Simulation summary

We ran DFT-r2SCAN on rutile HfO2 (P42/mnm) and found that its a is 4.816 Å, its c-axis lattice parameter is 3.206 Å, its density is 9.399 g/cm^3, its average nearest-neighbor distance is 2.078 Å and its smallest interatomic separation is 2.078 Å. Experiment gives HfO2 (tetragonal, P42/nmc) a density of 10 g/cm³ (high-temperature form). When the (010) surface of P4N6O (Pnnm) (6.9 Å film) is calculated with DFT-HSE06, the calculated lowest direct bandgap is 4.019 eV. When Zn_In (site 1 of 5) in intermetallic Cu11In9 (P2/m) (1 out of 18) is calculated with DFT-r2SCAN, the near-Fermi-level density of states (DOS, window half-width ≈ 0.4 eV) is 0.245 states/eV per atom. We ran rigid-ion Morse (force field) on ZnSi2O5 (001) (Cmcm) (14.6 Å thick film) and found that its surface energy σ is 1.1 J m⁻². When CuSn4 (P4/nbm) is calculated with DFT-r2SCAN, the near-Fermi-level density of states (DOS, window half-width ≈ 0.2 eV) is 0.422 states/eV per atom. We ran r²SCAN+SOC on KLi2AcBi2 (P-3m1) and found that its electron effective mass m* is 0.60 mₑ. When the (010) surface of Ga2AlBAs4 (Cm) (9.6 Å film) is calculated with DFT-PBEsol, the surface energy σ is 0.7 J m⁻². When a neutral Mn interstitial in HgMnO3 (R-3) (30-atom cell) is calculated with DFT-r2SCAN (remark: doubtful: the moment doesn't fit the electron count, so bands are partly filled on this k-mesh), the total spin moment per cell is 3.251 Bohr magnetons and the maximum local spin moment is 4.169 Bohr magnetons.